Calculated properties

According to optB88-vdW on rev-vdW-DF2 geometries, an ordered monolayer of the phosphonic acid C12H11O3P (R-PO(OH)2 → RPO3H* + ½ H2, R = biphenyl-4-yl) on Cu(100) (clean surface) (remark: not checked against measurements; a small difference, which magnifies errors) has a grafting energy per additional molecule between grafting densities of 3.94 and 4.51 nm⁻² (negative = favourable) of -1.7 eV.

According to r2SCAN+rVV10 on rev-vdW-DF2 geometries, an ordered monolayer of the thiol C12H10S (R-SH → RS* + ½ H2, R = biphenyl-4-yl) on Ta(110) (clean surface) (remark: not checked against measurements; a small difference, which magnifies errors; at one density or more, a packing with broken molecules is lower, so the layer may not last) has a grafting energy per additional molecule between grafting densities of 3.72 and 4.35 nm⁻² (negative = favourable) of -3.6 eV.